{"compound": "CaGeF6", "space_group": "P312", "method": "r2SCAN meta-GGA", "calculated least direct gap [eV]": 7.45}
{"compound": "SrPbSn2Br8", "space_group": "P2/m", "method": "HSE06 hybrid DFT", "calculated least direct gap [eV]": 3.17, "calculated band gap with spin-orbit coupling [eV]": 2.62, "calculated least direct gap with spin-orbit coupling [eV]": 2.82}
{"compound": "LiTl3Mn2Cl8", "space_group": "P-3m1", "method": "HSE06 hybrid DFT", "calculated least direct gap [eV]": 4.86, "calculated band gap with spin-orbit coupling [eV]": 4.41}
{"compound": "MgZnNiMnTi4O12", "space_group": "P1", "method": "HSE06 hybrid DFT", "calculated least direct gap [eV]": 3.41}
{"compound": "C2H9N5O7", "space_group": "P-1", "method": "HSE06 hybrid DFT", "calculated least direct gap [eV]": 3.02, "calculated band gap with spin-orbit coupling [eV]": 2.95}
{"compound": "K2NpTa3O12", "space_group": "R-3m", "method": "HSE06 hybrid DFT", "calculated least direct gap [eV]": 2.54, "calculated band gap with spin-orbit coupling [eV]": 2.25, "calculated least direct gap with spin-orbit coupling [eV]": 2.26}
{"compound": "Ba3CaP2Cl2", "space_group": "Cm", "method": "HSE06 hybrid DFT", "calculated least direct gap [eV]": 1.95, "calculated band gap with spin-orbit coupling [eV]": 1.90}
{"compound": "LiEuNiF6", "space_group": "P-31c", "method": "HSE06 hybrid DFT", "calculated least direct gap [eV]": 3.39}
{"compound": "Cs2ThMo3O12", "space_group": "Pnnm", "method": "HSE06 hybrid DFT", "calculated least direct gap [eV]": 5.08, "calculated band gap with spin-orbit coupling [eV]": 5.03, "calculated least direct gap with spin-orbit coupling [eV]": 5.05}
{"compound": "Nb2Co2AlBi", "space_group": "I-42d", "method": "HSE06 hybrid DFT", "calculated least direct gap [eV]": 1.27, "calculated band gap with spin-orbit coupling [eV]": 1.21, "calculated least direct gap with spin-orbit coupling [eV]": 1.21}
{"compound": "BaYNiTe3", "space_group": "C2/m", "method": "HSE06 hybrid DFT", "calculated least direct gap [eV]": 1.00}
{"compound": "PrNdCl6", "space_group": "P-6", "method": "HSE06 hybrid DFT", "remark": "4f levels left out", "calculated least direct gap [eV]": 5.64}
{"compound": "InAsSe3S", "space_group": "P1", "method": "r2SCAN+rVV10", "calculated least direct gap [eV]": 1.84}
{"compound": "Y3Ga5TiO14", "space_group": "P321", "method": "HSE06 hybrid DFT", "calculated least direct gap [eV]": 4.96, "calculated band gap with spin-orbit coupling [eV]": 4.96}
{"compound": "CaAl2Si3O10·2H2O", "space_group": "Cc", "method": "HSE06 hybrid DFT", "calculated least direct gap [eV]": 6.78, "calculated band gap with spin-orbit coupling [eV]": 6.78}
{"compound": "Pt2In2O7", "space_group": "Fd-3m", "method": "r2SCAN meta-GGA", "calculated least direct gap [eV]": 2.74, "calculated band gap with spin-orbit coupling [eV]": 2.53}